Simulation summary

Formula, Space group, Case, Method, Remark, Result
Ta2Rh, I4/mcm, "(100) surface, 12.5 Å film", r²SCAN, -, γ_surf 2.73 J m⁻²
ZrCl, P-3m1, "two-dimensional structure, 2 layers thick", r2SCAN+SOC, -, vacuum work function 4.50 eV
Ni2UP2, I4/mmm, "neutral antisite phosphorus on the nickel sublattice (P_Ni), 25-atom supercell", HSE06, -, density of states within about 0.4 eV of the Fermi energy 0.415 states/eV per atom; spin polarization ratio near the Fermi energy -2.60 %; cell spin magnetic moment 12.38 μ_B; highest spin moment of any atom 1.968 μ_B
ordered Ba0.5Sr0.5ZnSn, P-3m1, "neutral tin vacancy (V_Sn), 24-atom supercell", r2SCAN+SOC, -, density of states within about 0.4 eV of the Fermi energy 0.371 states/eV per atom
(110)-oriented InCuCoSc surface, F-43m, 4.4 Å thick, HSE06, doubtful: it includes the strain energy of another functional's geometry, γ_surf 1.69 J m⁻²
GaIn5As3Sb3, Pmm2, "tin atom occupying an indium lattice site (Sn_In) (site 5 of 5), 1/10 substitution", r²SCAN, -, substitution energy E_sub 1.00 eV
MoSc2Si2, P4/mbm, "niobium atom occupying a scandium lattice site (Nb_Sc), 1/12 substitution", r²SCAN, -, length of lattice vector a 6.668 Å; length of lattice vector c 3.812 Å; mean dopant–neighbour distance over the 6 closest atoms 2.722 Å; change in average atomic volume -1.225 %
SnSi4C3Ge2, P3m1, "neutral antisite silicon on the carbon sublattice (Si_C) (next to 3 Si and 1 Sn), 30-atom supercell", r²SCAN, -, average outward relaxation of the first-neighbor shell around the defect 0.261 Å; max. displacement of host atoms 0.291 Å